crystal  space group  case  method  remark  E$_{vac}$ − E$_F$ [eV]
Sn$_2$Ge$_2$S$_4$Te$_3$Se  -  nanosheet  GGA-PBE  doubtful  5.28
monoclinic PtNiGe$_2$  P2$_1$/m  (010) slab, 3.6 Å slab  GGA-PBEsol  -  4.94